Calculated properties

[DFT-r2SCAN] YLi (P-3m1, No. 164): net magnetic moment = 0.00 μB/atom
[DFT-r2SCAN] IrCoMnSi (F-43m, No. 216): bulk modulus = 241 GPa
[DFT-r2SCAN] ZrCu2O4 (P2, No. 3): largest atomic moment = 0.60 μB, magnetisation = 0.00 T, lead of parallel spins over the best other order = -50 meV per magnetic atom
[DFT-r2SCAN] MgBa3Te4 (Pnma, No. 62): density = 5.02 g/cm³, energy above competing phases = 121 meV/atom, cohesive energy = 3.85 eV/atom
[DFT-r2SCAN] CrGe4 (Pmma, No. 51): net magnetic moment = 0.00 μB/atom
[DFT-r2SCAN] AlCo4Fe4MnTi3Si3 (R3m, No. 160): volume = 11.4 Å³/atom
[r2SCAN+rVV10] Sn3CaSe4 (Pm-3m, No. 221), (210) face: surface energy = 0.48 J/m2
[r2SCAN+rVV10] VSbP (Pmma, No. 51): formation energy = -0.41 eV/atom